Simulation summary

1. C₄MoSiTi₂ (space group P3m1, No. 156), -2% biaxial strain in the (0001) plane: HSE06 calculated Eg 0.00 eV
2. Ca3Fe2O5Cl2 (space group I4/mmm): WC mean density of states in a window of roughly ±0.4 eV centred on EF 0.325 states/eV per atom, degree of spin polarisation around EF -26.92 %, maximum site-projected spin moment 3.358 μ_B
3. Y3MnAl3Ga2 (space group P-62m), on the lattice of Y3MnAl3Si2: PBEsol mean density of states in a window of roughly ±0.2 eV centred on EF 0.530 states/eV per atom, degree of spin polarisation around EF -45.21 %, maximum site-projected spin moment 2.539 μ_B
4. Cu₉GeIn₂ (space group P4/mmm, No. 123), -1% biaxial strain in the (110) plane: HISS+SOC volume per atom 13.5 Å^3/atom